Simulation summary

At the TASK on r²SCAN geometries level, Hf-doped α-Ga2O3 (R-3c) with 3.12% of the Ga sites substituted (1.3×10²¹ cm⁻³) (periodic neutral impurities, r2SCAN lattice of the undoped host, spin-orbit coupling neglected) (remark: not checked against measurements) shows a mean height above the valence-band top of the Hf d level resonant with the conduction band of 7.04 eV, a bottom of the Hf d level in the conduction band, measured from the valence band maximum of 6.94 eV, a Hf d-level top in the CB (relative to VBM) of 7.16 eV, a filling factor of the Hf d level inside the conduction band (CB) of 0.0 % and a percentage hafnium character of the resonant Hf d level in the conduction band of 65 %.